At the HSE level, NiCoS₂ in No. 166 shows a volume per atom of 16.3 Å3/atom.
At the PET-OMAD-S (machine-learned potential) level, Sn₂CSi in No. 160 shows a volume per atom of 19.0 Å3/atom.